Simulation summary

An O atom (bonded to 2 Ga and 1 Zn; 3.85 Å from the defect) at interstitial H (charge -1; as H on metal; nearest metals In at 1.9 Å, In at 2.0 Å, Ga at 2.6 Å, Ga at 3.1 Å and In at 3.1 Å) in amorphous mixed oxide of indium, gallium and zinc in the atomic proportions 2:2:1 was studied in HSE06 on r2SCAN geometries (remark: such values missed their lab check; a learned potential made the glass; usually not the lowest form at this charge), where its ¹⁷O quadrupolar coupling constant C_Q equals 5.78 MHz.

butanal adsorbed on bare W(110) (intact molecule, surface coverage 0.88 nm^-2) was studied in r2SCAN+rVV10, where its shortest interfacial C-W bond, adsorbate C to substrate W equals 2.24 Å, its shortest interfacial O-W bond, adsorbate O to substrate W equals 2.07 Å, its shortest interfacial H-W bond, adsorbate H to substrate W equals 2.06 Å, its largest Δd(C-O) on adsorption equals 0.237 Å, its largest Δd(C-H) on adsorption equals 0.059 Å and its maximum adsorption-induced C–C bond length change equals 0.011 Å.